DFT results

r²SCAN+rVV10 predicts that YScN2 (P3m1) has a calculated max. energy gap near EF of 0.282 eV and a calculated highest occupied to lowest unoccupied eigenvalue gap of 0.282 eV.

HSE06+D3(BJ) gives Te_{i}⁰ in trigonal Hg2CdSeTe2 (#156) (24-atom cell) a calculated max. energy gap near EF of 1.045 eV and a calculated highest occupied to lowest unoccupied eigenvalue gap of 1.045 eV.

DFT-PBEsol gives Va_{Cu}⁰ in delafossite InCuO2 (28-atom cell) a calculated max. energy gap near EF of 0.824 eV and a calculated highest occupied to lowest unoccupied eigenvalue gap of 0.000 eV.

HSE06+D3(BJ) gives Va_{Sb}⁰ in rhombohedral B2AsSb (#160) (28-atom cell) a calculated max. energy gap near EF of 0.705 eV, a calculated highest occupied to lowest unoccupied eigenvalue gap of 0.500 eV, a total magnetic moment per cell of 1 μB and a largest atomic spin magnetic moment of 0.347 μB.